[MACE-MPA-0+D3(BJ) (machine-learned potential)] Sc2YLaO6 [P-3m1]: C44 = 79.94 GPa, VRH Poisson's ratio = 0.314, isotropic aggregate VP = 6.899 km/s, speed of sound (shear waves, polycrystal) = 3.592 km/s, Debye temperature derived from elastic moduli = 493.4 K